Simulation summary

## a shorted capacitor of polar (Pca21) Hf0.5Zr0.5O2 (001) between Mo(110) electrodes, 8 cation planes thick, ordered alloy, bcc Mo strained to fit the film, abrupt single-domain model, polarization counted from cubic fluorite, with 1/6 O removed for each outermost cation at its top interface, at the bottom electrode
PBEsol on r2SCAN+rVV10 geometries results
remark: the same calculation in r2SCAN+rVV10 missed its lab check; includes any change in the interface's bonding
ΔΦ<sub>B</sub> for electrons (P away from electrode − P toward electrode): 0.21 eV

## short-circuited SrRuO<sub>3</sub>/PbTiO<sub>3</sub>/SrRuO<sub>3</sub> (001) capacitor with a tetragonal P4mm film and RuO<sub>2</sub>-terminated electrodes, 21 cation planes thick, ending in PbO, cubic perovskite SrRuO3 strained to fit the film, abrupt single-domain model
PBEsol with a finer k-mesh on r2SCAN+rVV10 geometries results
remark: the same calculation in r2SCAN+rVV10 missed its lab check; carriers spilled into the film in r2SCAN+rVV10, so barriers and fields reflect a pinned band edge, not the interface; includes any change in the interface's bonding
ΔΦ<sub>B</sub> for electrons (P away from electrode − P toward electrode): 1.15 eV